Calculated properties

Task: estimate the DFT-HSE06 result for the B_C-O_i complex in 4H-SiC (P63mc, no. 186) (4H polytype, charge +2, spin 1/2, on the quasi-cubic site of C, about Cs symmetry, nucleus: C with 4 Si at 1.84 to 1.90 Å, 2.81 Å from the atom with the most spin, mean of 2 alike).
Answer: principal ¹³C hyperfine coupling constant of smallest magnitude 4.52 MHz, middle principal component of the carbon-13 HFC tensor (ordered by magnitude) 4.81 MHz, ¹³C hyperfine principal value A_zz (largest in magnitude) 20.3 MHz and core-polarization correction to the ¹³C Fermi-contact hyperfine coupling -5.54 MHz